DFT results

## ferroelectric o-phase (Pca21) Hf0.5Zr0.5O2 (001) layer between two grounded W (110) contacts, 8-cation-plane ordered-alloy film, bcc W electrodes strained to the film's in-plane lattice, abrupt monodomain model, P referenced to cubic fluorite, top electrode's interfacial plane replaced by Nb
r²SCAN+rVV10 results
remark: not checked against measurements; such voltages were far off in lab checks, mostly with the wrong sign
built-in potential Vbi (n-type Schottky barrier at the top electrode minus that at the bottom, at D = 0): -0.52 V